## SiSn (F4̄3m)
HSEsol results
theoretical widest gap near the Fermi level: 1.046 eV
theoretical gap between filled and empty levels: 1.046 eV